First-principles data

According to r²SCAN, Ti$_4$SnB$_2$Te (P$\bar{6}$m2, No. 187) (no spin) has a D$_{calc}$ of 5.95 g/cm3, a cohesive energy (E$_{coh}$) of 5.19 eV per atom and a Fermi-level density of states of 0.48 per eV per atom.
At the GGA-PBE level, K4PdSn4 (C2/c) shows a net magnetization of 0.00 μB/atom.
At the r²SCAN level, RbCuH2 (Fd-3m) shows a D$_{calc}$ of 4.29 g/cm3 and a cohesive energy (E$_{coh}$) of 2.46 eV per atom.
According to r²SCAN+U, cobalt dioxide (CoO$_2$) (Cmcm, No. 63) has a net magnetization of 0.00 μB/atom.